Computed values

At the r2SCAN+rVV10 level, wurtzite GaN with 8.33% Sc on the cation sublattice ((0001) film, ε_xx = ε_yy = -1%, single SQS cell (Ga44Sc4N48)) shows a mass density of 5.958 g/cm3, an effective polar phonon frequency for E ⊥ c of 565 cm^-1 and an effective polar-mode frequency along the c-axis of 532 cm^-1.